{"compound": "Mo(110) + (2×1)-O(3-fold hollow) at θ = 1/2", "system": "MoO2Cl2 adsorbed on a full inhibitor layer of butanethiol (bound by BuSH → C4H9S* + ½ H2; 5.0 per nm²), less one molecule per cell,, cell footprint 1.82 nm²", "method": "r2SCAN+rVV10", "remark": "the reference layer relaxed to a lower form", "shortest Mo–H distance between the molecule and an inhibitor (Mo in the molecule, H in the inhibitor) [Å]": 3.02, "Mo height of the precursor above the pristine layer's top heavy atom [Å]": 0.5, "net Bader charge on the adsorbed molecule [e]": -0.36}
{"compound": "clean TiN(100)", "system": "MoO2Cl2 adsorbed on a full inhibitor layer of octylphosphonic acid (bound by OctPO3H2 → PC8H18O3* + ½ H2; 5.0 per nm²), cell footprint 1.78 nm²", "method": "r2SCAN+rVV10", "shortest Mo–H distance between the molecule and an inhibitor (Mo in the molecule, H in the inhibitor) [Å]": 3.04, "net Bader charge on the adsorbed molecule [e]": -0.26}
{"compound": "bare cubic TaN(100), distorted", "system": "MoO2Cl2 adsorbed on a full inhibitor layer of acetic acid (bound by AcOH → C2H3O2* + ½ H2; 5.2 per nm²), 1.54 nm² cell", "method": "r2SCAN+rVV10", "remark": "the adsorbed precursor is ionized, so this holds only at about one per cell; the ideal slab's distortion is peculiar to this cell", "shortest Mo–H distance between the molecule and an inhibitor (Mo in the molecule, H in the inhibitor) [Å]": 2.83, "Mo height of the precursor above the pristine layer's top heavy atom [Å]": 2.0, "net Bader charge on the adsorbed molecule [e]": -0.66}
{"compound": "bare cobalt(0001)", "system": "MoO2Cl2 adsorbed on a full inhibitor layer of butylphosphonic acid (bound by BuPO3H2 → PC4H10O3* + ½ H2; 5.4 per nm²), cell footprint 1.47 nm²", "method": "r2SCAN+rVV10", "shortest Mo–H distance between the molecule and an inhibitor (Mo in the molecule, H in the inhibitor) [Å]": 3.05, "Mo height of the precursor above the pristine layer's top heavy atom [Å]": 2.9, "net Bader charge on the adsorbed molecule [e]": -0.22}
{"compound": "non-crystalline Si3N4 with 4.3 surface NH2 and 4.3 surface NH per square nanometer", "system": "MoO2Cl2 adsorbed on a full inhibitor layer of octylphosphonic acid (bound by OctPO3H2 + NH2* → PC8H18O3* + NH3; 4.3 per nm²), less one molecule per cell,, cell footprint 1.16 nm²", "method": "r2SCAN+rVV10", "remark": "one patch of a glass that a learned potential made; the reference layer relaxed to a lower form; the slab has a lower form", "shortest Mo–H distance between the molecule and an inhibitor (Mo in the molecule, H in the inhibitor) [Å]": 3.04, "Mo height of the precursor above the pristine layer's top heavy atom [Å]": -0.7, "net Bader charge on the adsorbed molecule [e]": -0.01}
{"compound": "bare tungsten(110)", "system": "MoO2Br2 adsorbed on a full inhibitor layer of butanethiol (bound by BuSH → C4H9S* + ½ H2; 6.1 per nm²), cell footprint 1.48 nm²", "method": "r2SCAN+rVV10", "remark": "the adsorbed precursor is ionized, so this holds only at about one per cell", "shortest Mo–H distance between the molecule and an inhibitor (Mo in the molecule, H in the inhibitor) [Å]": 3.16, "Mo height of the precursor above the pristine layer's top heavy atom [Å]": 3.1, "net Bader charge on the adsorbed molecule [e]": -0.44}
{"compound": "clean NiAl(110)", "system": "MoO2Cl2 adsorbed on a full inhibitor layer of butanethiol (bound by BuSH → C4H9S* + ½ H2; 6.5 per nm²), cell footprint 0.92 nm²", "method": "r2SCAN+rVV10", "shortest Mo–H distance between the molecule and an inhibitor (Mo in the molecule, H in the inhibitor) [Å]": 3.05, "Mo height of the precursor above the pristine layer's top heavy atom [Å]": 3.2, "net Bader charge on the adsorbed molecule [e]": -0.31}